Within LDA on r2SCAN+rVV10 geometries, a slab model of the tetragonal ZrO2 (101) surface (P42/nmc, free-standing, 6 cation layers) (indexed on a 3.6 × 3.6 × 5.2 Å cell, bare, doped with 1 Hf for Zr per 45 Å² cell, dopants in the outermost cation layer) (remark: the same calculation in r2SCAN+rVV10 missed its lab check) is found to have a segregation energy from the film's middle (negative if favorable) of 0.072 eV per Hf.